Calculated properties

r2SCAN+rVV10 gives P63/mmc Zr3Al3C5(0001) on Pnma SrZnO2(100), fit 2 a closest atomic contact across the interface of 1.70 Å and an interface dipole Δ of -0.0897 eV.